Formula & Space group & Functional & Remark & Heat of formation [eV/atom] \\
\hline
BeZnS2 & Cm & BEEF-vdW & doubtful: it includes the strain energy of another functional's geometry & -0.97 \\